With LAK ΔSCF on r2SCAN geometries, we obtain for an O atom (of a hydroxyl; neighbours Ga at 1.94 Å (which has 5 O), Ga at 2.02 Å (5 O); H at 0.974 Å; 0.97 Å from the defect) at interstitial H (charge +1; as a hydroxyl; nearest metals Ga at 2.4 Å, Ga at 2.5 Å, Ga at 2.9 Å, In at 3.0 Å and Ga at 3.1 Å) in amorphous In-Ga mixed oxide with a molar In-to-Ga ratio of 1:5 (remark: a learned potential made the glass; includes a lasting rearrangement of the glass; without the cell's charged background, about 0.2 eV higher per unit of positive charge) an oxygen 1s core-level binding energy minus its mean value in the film without defects of 1.32 eV.

With r2SCAN on r2SCAN+rVV10 geometries, we obtain for an O atom (in C4H10AlO4; bonded to C and O; accepting an H bond from O) of the adsorbed product of the step O-AlMe(OiPr)* + O3 → O-Al(OiPr)(OOOMe)* (earlier: AlMe2(OiPr) monomer binds at O-H and loses Me as CH4) on hydroxylated α-Al2O3 (0001) facet with bridge-bonded OH at a surface concentration of 15.3/nm² (adsorbate coverage of 0.73 per nm²) (remark: the product may have lower forms; less sure, as electrons probably drifted into a level that the hole pulls down) an atoms-in-molecules (AIM) charge on O with the core vacancy present and its charge counted of -0.39 e and a Bader electron gain ΔN of the adsorbate in response to core ionization (overestimates the transferred charge) of 0.11.

With HSE06, we obtain for the Zr–O complex (Zr_La–O_i) in hexagonal lanthanum sesquioxide (charge +2, spin 1/2, about C1 symmetry, nucleus: La with 8 O at 2.30 to 2.88 Å, 2.88 Å from the atom with the most spin) (remark: the isotropic part lacks core polarization) a lanthanum-139 principal hyperfine constant closest to zero of -12.6 MHz, a principal ¹³⁹La hyperfine coupling of second-largest magnitude of -13.3 MHz and a largest-magnitude principal value of the ¹³⁹La hyperfine tensor of -18.1 MHz.

Calculations on the Cu–S complex (Cu_Zn–S_O) in zincite (zinc monoxide) (charge +2, spin 1/2, about C1 symmetry, nucleus: O with 1 S at 1.65 Å and 2 Zn at 2.06 to 2.07 Å, 2.7 Å from the atom with the most spin) with PBEsol on HSE06 geometries yield a ¹⁷O A_iso of -1.21 MHz, an A_dip(¹⁷O) (A∥ = A_iso + 2A_dip) of -7.85 MHz, a ¹⁷O quadrupolar coupling constant CQ of -10.8 MHz and a spin density integrated over the atom's Voronoi cell of 0.044 electrons.

Calculations on a surface Hf atom (bonded to H and 6 O; 0.9 Å below the adsorbate-free surface's top heavy atom; one of 2 alike) beside intact adsorbed SiH4 on pristine (-111) facet of m-HfO2 (adsorbate coverage of 0.76 per nm²) with r2SCAN ΔSCF on r2SCAN+rVV10 geometries (remark: its lab check passed, but had no case like this; at best metastable, as a reacted form is lower; less sure for a transition metal in a compound) yield a Hf 4f7/2 core-level shift with respect to the substrate line of -0.10 eV, a ΔBE_initial(Hf 4f7/2) vs. substrate peak of -0.14 eV and a screening component of the substrate-referenced hafnium 4f7/2 binding-energy shift of 0.04 eV.

Calculations on gaseous ZrF(OH)3 (name: fluorotrihydroxozirconium) with binary-encounter-Bethe (BEB) theory on G0W0 levels//ωB97X-D3(BJ) (remark: not checked against measurements) yield a total electron impact ionisation cross-section at 100 eV of 11.7 Å², a total electron impact ionisation cross-section at 200 eV of 10.1 Å², a total electron impact ionisation cross-section at 500 eV of 6.34 Å² and a total electron impact ionisation cross-section at 1000 eV of 3.95 Å².

With HSE06 on r2SCAN+rVV10 geometries, we obtain for zinc blende GaN with Sr on 8.33% of the cation sites and Hf on 8.33% of the cation sites (stress-free, one quasi-random Ga40Sr4Hf4N48 cell) (remark: this method missed its lab check) a calculated band gap (counting any defect levels) of 2.50 eV.

Calculations on Al on Si's site next to Y on Zr's site in ZrSiO4 (space group I41/amd) (charge -1, spin 1/2, about Cs symmetry, nucleus: Zr with 8 O at 2.11 to 2.28 Å, 2.28 Å from the atom with the most spin) with DD-PBE0 on HSE06 geometries yield an e²qQ/h (⁹¹Zr) of -16.8 MHz and a spin density integrated over the atom's Voronoi cell of -0.012 electrons.

Calculations on the etch step H2O2(g) → H2O (near the surface, with no covalent bond to it) + O (on the site's neighbour Ge and a further Ge), with the surface's Ge-Ge parted (the first reaction of H2O2 near the Si-Ge back bond of (*Ge)(*GeH)(*Si)SiH) on H-terminated Si0.5Ge0.5(100)-(2×1) with one H per dimer atom (near the site: one Ge that starts bonded to Si at 2.40, Ge at 2.43, Ge at 2.45 and Ge at 2.45 Å, 1.22 nm² cell) with HSE06-D3(BJ)//r2SCAN+rVV10 (remark: r2SCAN+rVV10 missed its lab check on barriers; another bond may react more easily; one random arrangement of the alloy) yield a ΔE‡ relative to the adsorbed reactants of 1.20 eV, an E(TS) − E(separated reactants) of 0.91 eV and an overall energy barrier (largest rise from any state to a later one) of 1.20 eV.

With ωB97M-V/SMD//B3LYP-D4, we obtain for the first transition state in the aqueous cleavage of the Si-O bond of Si(CH3)3-OH (a cluster model of a low-k organosilicate) by OH⁻ (3 further explicit waters, etchant at 1 mol/L, associative path; at this point: Si-O forms) a Si-O WBO (bond to leaving group) of 0.60, a net atomic charge of the silicon centre from intrinsic atomic orbitals of 1.55 e, an IAO charge q(O) of the leaving atom of -0.96 e and a Wiberg index for the partially formed Si-O bond of 0.21.

With rev-vdW-DF2, we obtain for the reaction Al(CH3)ClI* → Al(CH3)I* + Cl* on Al/Cu-terminated θ-CuAl2(101) an Al-Cl bond length in the transition state (breaking bond) of 3.04 Å, an absolute value of the transition-state imaginary frequency, frozen slab of 74 cm^-1, a q_ads(TS), net Bader charge of -0.34 e and a ZPE correction to the forward barrier of -0.01 eV.

With LAK on r2SCAN geometries, we obtain for a Ga atom (bonded to 4 O; 3.44 Å from the defect) at interstitial H (charge -1; as a hydroxyl; nearest metals Ga at 2.4 Å, Ga at 2.5 Å, Ga at 2.6 Å, Ga at 3.1 Å and Ga at 3.2 Å) in amorphous Ga-Zn mixed oxide with a molar Ga-to-Zn ratio of 5:1 (remark: such values missed their lab check; a learned potential made the glass; metals trap two of the electrons; includes a lasting rearrangement of the glass) a ⁷¹Ga quadrupolar coupling constant C_Q of -10.5 MHz.

Calculations on the reaction Hf(OCH3)4* → Hf vacancy + Hf(OCH3)4(g) at a top Hf atom (originally bonded to 6 F) on HfF4(-111) (1.78 nm² cell) with HSE06-D3(BJ)//r2SCAN+rVV10 (remark: not checked against measurements; a state may be metastable) yield a desorption energy of the volatile etch product of 3.57 eV.

Calculations on a freestanding ZrO2 membrane with (-111) faces and 6 cation layers, derived from the monoclinic P21/c polymorph (bare, doped with 1 N for O and 1 F for O per 44 Å² cell, dopants in the outermost cation layer) with r2SCAN+rVV10 (remark: not checked against measurements) yield a minimum separation d_min between nitrogen and fluorine atoms of 4.12 Å and a mean bond-vector change far from the dopant atoms of 0.00 Å.

With r²SCAN, we obtain for Ba/Ta co-substituted Pca2₁ HfO2 (Ba on 3.12% of cation sites, Ta on 6.25% of cation sites) (0 GPa, Hf29Ta2BaO64 quasirandom supercell, single configuration) an εr^S (static, mean) of 23.5, a static dielectric constant for E ∥ a (long axis), clamped cell of 20.7, an ε22^S (static) of 26.3 and a static k value along the polar c axis at fixed strain of 23.5.

Calculations on a Si dangling bond (backed by two Si and one Ge, a centre of the Pb family) with added OH near the interface of SiO2 on Si0.75Ge0.25(001) strained to Si (0.9 Å into the Si0.75Ge0.25 from interface 1) with HISS (remark: one site in one model; the site was built around H, so may be tight; a lower structure may be missing; includes a wider rearrangement of the stack; not checked against measurements) yield a passivation energy with atoms taken from or released to O2 and H2 molecules, EF at mid-gap of Si0.75Ge0.25 (negative exothermic) of -4.82 eV and a passivation energy ΔE_pass with H2O as precursor and 1/2 H2 as by-product (negative = exothermic), EF at midgap of Si0.75Ge0.25 of -2.06 eV.